Q: What does rev-vdW-DF2 give for the reaction Ti(N(CH3)2)2(NH2)Cl* → Ti(N(CH3)2)2(NH2)* + Cl* on N/Ti-terminated TiN(100)?
A: The Ti–Cl distance in the transition state, breaking bond is 3.65 Å, the imaginary frequency of the transition state (magnitude, rigid slab) is 54 cm⁻¹, the net Bader charge on the adsorbate in the activated complex is -0.56 e and the ΔZPE‡ (forward) is -0.07 eV.

Q: What does rev-vdW-DF2 give for the reaction TiCl4* + H* → TiCl3* + HCl* on Si-terminated TiSi(210) (axes b < c < a)?
A: The Ti–Cl distance in the transition state, breaking bond is 3.39 Å, the TS Cl···H distance (bond formation) is 1.42 Å, the imaginary frequency of the transition state (magnitude, rigid slab) is 92 cm⁻¹, the net Bader charge on the adsorbate in the activated complex is -0.67 e and the ΔZPE‡ (forward) is -0.06 eV.

Task: estimate the rev-vdW-DF2 result for the reaction Al(CH3)2Cl* + Ti(CH3)Cl3* → Al(CH3)2Cl2* + Ti(CH3)Cl2* on Al-terminated γ-TiAl(110) (remark: the saddle is only one stage's, and another may be higher; DFT didn't follow the whole path).
Answer: Ti–Cl distance in the transition state, breaking bond 3.28 Å, TS Al···Cl distance (bond formation) 2.34 Å, imaginary frequency of the transition state (magnitude, rigid slab) 45 cm⁻¹, net Bader charge on the adsorbate in the activated complex -1.89 e and ΔZPE‡ (forward) -0.01 eV

Task: estimate the rev-vdW-DF2 result for the reaction Ti(CH3)Cl3* + SiH3* → Ti(CH3)Cl2* + SiH3Cl* on Si-terminated C49-TiSi2(021) (axes a < c < b) (remark: the barrier may be too low, as DFT didn't follow the whole path; DFT didn't follow the whole path).
Answer: Ti–Cl distance in the transition state, breaking bond 3.04 Å, TS Cl···Si distance (bond formation) 2.29 Å, imaginary frequency of the transition state (magnitude, rigid slab) 76 cm⁻¹, net Bader charge on the adsorbate in the activated complex -0.48 e and ΔZPE‡ (forward) -0.02 eV